Calculated properties

| Compound | Symmetry | Case | Functional | Result |
|---|---|---|---|---|
| SbAsSe3 | P2_1/m | - | r2SCAN+rVV10 | exfoliation energy 25.9 meV Å⁻²; exfoliation energy per atom 112 meV per atom; depth of the monolayer valence band maximum below the vacuum level 5.07 eV |
| Sc2(CN2)3(01-12) surface | R-3c | outermost layer N, subsurface C | r²SCAN | position of filled surface states above the valence band edge 0.36 eV; mean in-plane tensile surface stress 0.0 N/m |
| K3Na2SnP3 | Cmce | - | r2SCAN+rVV10 with HSE06 band edges | p-type doping limit above the VBM 0.16 eV; n-type pinning energy below the conduction band minimum -0.17 eV |
| CdSbS2Cl | Pnma | antisite Cl on the S sublattice, site 4c at 0.24 0.25 0.33 | DD-RSH-CAM | (+/−) transition level above the valence band 2.21 eV; (+/−) transition level below the conduction band 0.44 eV |